## Mg3Cd2Se2Te3 (Cm)
BLYP results
remark: doubtful: it includes the strain energy of another functional's geometry
ΔH_f: -0.9 eV/atom

## ordered InSe0.5S0.5 (P-6m2), P-6m2 chemical order, 0% hetero-pairs
PBE+D3(BJ) results
density ρ: 5.105 g cm⁻³
average nearest-neighbor distance: 2.598 Å
unit-cell parameter a: 3.958 Å
lattice constant c: 32.66 Å